First-principles data

CaLaIrCu (space group P3m1) by r2SCAN => electron-phonon resistivity at 300 K 35.2 μΩ cm
H4 Lu2 S2 Sr1 (space group I4/mmm, tetragonal), uniaxially strained by +1% along [100] by HSE06 (remark: without LO-TO splitting) => ω_max(Γ) 1128 cm-1